DFT (r2SCAN) predicts that NaAu2Si2 [I4/mmm, tetragonal] has a formation energy of -0.16 eV/atom.

DFT (PBE) gives Sr2GaTaN4 [I-4, tetragonal] a formation energy of -0.87 eV/atom.

Measurements on LiBO2 (P21/c) find a formation enthalpy of -1032.2 kJ/mol (298.15 K). DFT (r2SCAN) gives LiBO2 [Cmc21, orthorhombic] a formation energy of -2.53 eV/atom.

hybrid DFT (HSE06) predicts that AcZn3N3 [R-3, rhombohedral] has a formation energy of -0.25 eV/atom.